First-principles data

[ωB97M-V//ωB97X-D3(BJ)] gas-phase cleavage of the parent ion SiHFClI⁺ into the fragment ion SiHFCl⁺ and atomic I (remark: not checked against measurements): dissociation energy at 0 K = 1.35 eV
[r²SCAN+rVV10] antipolar Pbca ZrO2 co-doped with 12.5% Nb on the cation sublattice and 6.25% N on the anion sublattice, no applied stress, one SQS realization with cell contents Zr28Nb4O60N4: effective coordination number of O = 3.4, mean bond length of O = 2.140 Å
[HSE06 on r²SCAN geometries] amorphous InGaO_x (In/Ga = 1/1), In atom (neighbours O at 2.07, 2.08, 2.13, 2.17 and 2.31 Å; nearest metal Ga at 3.01 Å; 2.65 Å from the defect) at interstitial H (charge 0; as a hydroxyl; nearest metals Ga at 2.4 Å, Ga at 2.6 Å, In at 2.7 Å, In at 2.8 Å and Ga at 2.8 Å) (remark: a learned potential made the glass; this form is never the stable one in HSE06): net s spin on the atom (in its PAW sphere) = 0.016 electrons, net p spin on the atom (in its PAW sphere) = 0.017 electrons, net d spin on the atom (in its PAW sphere) = 0.011 electrons
[r²SCAN+rVV10] polar orthorhombic ZrO2 (space group Pca2_1) with 6.25% of the cations replaced by Ga and 6.25% by Nb, unstressed, a single quasi-random Zr28Ga2Nb2O64 supercell, uniform P reversal in which polar and spacer layers trade places (remark: not checked against measurements; the band's highest image may be no saddle; another path to the same state is lower): switching barrier = 70.4 meV per formula unit
[r²SCAN molecular dynamics] α-cristobalite SiO2(101) with 4.9 single silanols per nm², recoil ejection of OH from the surface, COM kick to OH along the outward normal, E_recoil = 7.357 eV, 1 O-Si bond to slab, group's O at depth 0.18 Å from topmost atom, A_cell = 1.63 nm², T = 0 K, one run: greatest force pulling the OH back = 4.60 eV/Å, rise of the OH at the greatest force = 0.53 Å, angle of its flight from the normal (as the OH comes clear) = 30 degrees, kinetic energy of its lateral motion (as the OH comes clear) = 0.17 eV, kinetic energy of its rotation and vibration (as the OH comes clear) = 0.00 eV, kinetic energy of the slab (as the OH comes clear) = 0.27 eV
[PBEsol ΔSCF on r²SCAN+rVV10 geometries] bare, unpassivated (-111) surface of the monoclinic polymorph of HfO2, Cl atom (bonded to Si, and to Hf of the surface; one of 2 alike) of intact adsorbed SiCl4, surface concentration Γ = 0.76 nm⁻² (remark: not checked against measurements; at best metastable, as a reacted form is lower): core-level Cl 2p3/2 binding-energy shift (relative to Cl bonded to Si in gaseous SiCl4) = -2.27 eV
[r²SCAN with half a core hole] amorphous InGaZnO4 (a-InGaZnO4), O atom (neighbours Ga at 1.83 Å (which has 4 O), In at 2.07 Å (6 O), In at 2.13 Å (6 O)), quenched sample #8, defects: none, rearranged to lower energy, broadening: 1 eV, energy calibration: measured ZnO peak (remark: not checked against measurements; a learned potential made the glass): peak cross-section of the O K-edge absorption (1st of 3 peaks) = 0.79 Mb, peak cross-section of the O K-edge absorption (2nd of 3 peaks) = 1.00 Mb, peak cross-section of the O K-edge absorption (3rd of 3 peaks) = 0.59 Mb
[RPBE//rev-vdW-DF2] splitting of CH2NH* into co-products CH2* and NH* on the (0001) face of cobalt (remark: not checked against measurements): reaction energy (each species adsorbed separately) = -0.24 eV
[r²SCAN + SOC + Boltzmann transport with a constant mean free path] SrNiGe in Pnma, orthorhombic, r2SCAN-relaxed structure, b < a < c (remark: the same calculation in r2SCAN missed its lab check; so anisotropic that a polycrystal's value can lie far from the mean): apparent carrier density from the size of the mean Hall coefficient at 295 K = 2.18 ×10²² cm⁻³, Hall mobility at 295 K per nm of mean free path = 1.08 cm²/(V s)
[rev-vdW-DF2//r²SCAN+rVV10] NiCl2 (10-14), ligand transfer Cl* + Si(CH3)3(NMe2) → NMe2* + SiCl(CH3)3, which hands NMe2 to a top Ni atom (originally bonded to 5 Cl), surface area of 1.44 nm² per cell (remark: r2SCAN+rVV10 missed its lab check on barriers; includes a rearrangement after desorption; its electronic state is in doubt): overall barrier (largest rise from any state to a later one, desorption included) = 1.61 eV
[RPBE//r²SCAN+rVV10] otherwise H-terminated Si(001)-(2×1), reaction Si2H6(g) → SiH3* + SiH3* (dissociative adsorption; SiH3 goes to the Si atom and SiH3 to the Sn atom) at the two atoms of one dimer (bare Si and bare Sn), A = 2.36 nm² per surface cell (remark: r2SCAN+rVV10 missed its lab check on barriers; one fragment hasn't reached its own site): activation barrier (from the adsorbed state) = 0.61 eV, transition-state energy (relative to the separated reactants) = 0.77 eV, overall barrier (largest rise from any state to a later one) = 0.77 eV
[r²SCAN] O_i in a-In-Ga-Zn-O (In:Ga:Zn = 3:2:1), at a site where it rests at charge 0 as a peroxide ion, with O bonded to In at 2.13 Å, In at 2.27 Å, and O bonded to In at 2.23 Å, In at 2.25 Å, In at 2.34 Å, Fermi level at the conduction band minimum, against ½O2 (remark: a learned potential made the glass; not checked against measurements, and a related check on crystals missed; one site in one model): formation energy (charge 0) = 0.98 eV, formation energy (charge -2) = -0.69 eV
[RPBE-D3//r²SCAN+rVV10] atomic F adsorbed on bare hexagonal La2O3(0001), at an adsorbate coverage of 0.83 per square nanometre (remark: not checked against measurements): adsorption energy (negative if bound) = -2.78 eV, adsorption energy (against half a free F2 molecule) = -1.80 eV
[DFT-LDA] magnesium- and tantalum-doped TiO2 anatase (1 Mg and 2 Ta in place of titanium in 16 formula units), space group P-4m2, lowest-energy configuration sampled, fully relaxed at zero pressure, a ≤ b in the parent anatase frame (remark: the same calculation in PBEsol on the r2SCAN+rVV10 structure missed its lab check): optical permittivity along a = 6.41, optical permittivity along b = 6.41, optical permittivity along c = 5.80
[ωB97M-V//ωB97X-D3(BJ)] gas-phase dissociative electron attachment e⁻ + InH(NMe2) → In(NMe2)⁻ + H (remark: not checked against measurements): thermochemical threshold energy at 0 K = 0.99 eV
[r²SCAN on PBEsol geometries] Al6Re in Cmcm, orthorhombic, anti-site disordering, chemical long-range order 0.00 on a scale from 0 for random to 1 for ordered (remark: the perfect host distorts too; the lattice partly rebuilt itself on relaxing; a cell changed shape, which a film might not allow; not fully relaxed): density of states at the Fermi level = 0.35 states/(eV atom), energy above the perfect crystal = 0.179 eV/atom
[optB88-vdW//rev-vdW-DF2] breakdown of Si3H8 already adsorbed on Ni/Si-terminated NiSi(111) into SiH3SiH2* and SiH3* (remark: the same calculation in rev-vdW-DF2 missed its lab check): activation barrier from the adsorbed reactant = 0.81 eV, energy of the transition state relative to the gas-phase reactant = 0.14 eV
[PBE0-D3(BJ)//ωB97X-D3(BJ)] the gas-phase ion-pair formation e⁻ + AsH(OMe) → As(OMe)⁺ + H⁻ + e⁻ (remark: not checked against measurements): thermochemical threshold energy at 0 K = 10.26 eV
[RPBE//r²SCAN+rVV10] stepped H-covered Si(001)-(2×1) with SB steps of the rebonded type, reaction SiH2(g) + H* → SiH3* (insertion in a surface bond) at a surface Si atom that is rebonded to a step, A = 4.73 nm² per surface cell (remark: not checked against measurements; a structure isn't fully relaxed): reaction energy (from the separated reactants to the product) = -2.48 eV
[r²SCAN+rVV10//rev-vdW-DF2] solid C12H28GeN2S3 (SMILES CN(C)CC(C)(C)[S][Ge]1([S-])[S]C(C)(C)C[N+]1(C)C), molecular crystal, space group P21/c, 4 formula units per primitive cell (remark: the same calculation in rev-vdW-DF2 missed its lab check on differences between like compounds): static sublimation energy (no vibrations) = 142.7 kJ/mol, sublimation enthalpy at 298 K (estimated as the static energy minus 2RT) = 137.8 kJ/mol
[r²SCAN ΔSCF on r²SCAN+rVV10 geometries] bare CoSi2(111), ending in a Si-Co-Si trilayer, O atom (in OH; bonded to H, and to Si and Co of the surface) of reacted CF3COOH (split into OH (on Co and Si) and C2F3O (on Co and Si)), coverage 0.91 per nm² (remark: not checked against measurements; other products may be lower): core-level O 1s binding-energy shift (relative to O bonded to H and C in gaseous CF3COOH, after adding the adsorbate-free surface's work function) = -4.10 eV, initial-state part of the O 1s shift (relative to O bonded to H and C in gaseous CF3COOH, after adding the adsorbate-free surface's work function) = -0.45 eV, final-state (screening) part of the O 1s shift (relative to O bonded to H and C in gaseous CF3COOH, after adding the adsorbate-free surface's work function) = -3.65 eV
[r²SCAN+rVV10] clean ruthenium (0001) surface, reaction C4H10O3P* + H2 → BuPO3H2 + H* at a full inhibitor layer of butylphosphonic acid (bound by BuPO3H2 → PC4H10O3* + ½ H2; 5.7 per nm²), A = 1.57 nm² per cell (remark: this method missed its lab check on layers' densities and losses): transition-state energy (relative to the separated reactants) = 0.60 eV, reaction energy (from the separated reactants to the adsorbed products) = 0.47 eV, reaction energy (from the separated reactants to the separated products, with the surface annealed) = 1.28 eV
[HSE06+D3(BJ)] an O vacancy near the interface of amorphous Al2O3 on SnO(001), 1.1 Å into the amorphous Al2O3 from interface 1, total charge +1, reaction: H in the O vacancy → the vacancy + H on a nearby anion (remark: one path at one site in one model; not checked against measurements): forward barrier = 2.06 eV, reverse barrier = 1.58 eV, reaction energy (final less initial state) = 0.48 eV
[HSE06 ΔSCF] Al2O3/cation-terminated In0.5Ga0.5As(001), In atom (bonded to 3 O at 2.09 to 2.35 Å and 2 As at 2.66 to 2.84 Å; 0.2 Å into the In0.5Ga0.5As from the interface) in a stack (remark: atoms' shifts narrowly missed their lab check; one small model of the interface; the alloy is an ordered stand-in): core-level In 3d binding-energy shift (relative to the mean line inside the In0.5Ga0.5As) = 0.43 eV